Computed values

formula; space group; system; theory; site-averaged Te 3d5/2 BE (initial-state approximation) [eV]; range of initial-state Te 3d5/2 binding energies across sites [eV]
trigonal bismuth magnesium telluride Bi₂Mg₈Te₅; P3m1; element: Te; r2SCAN, initial state alone; 571.35; 0.09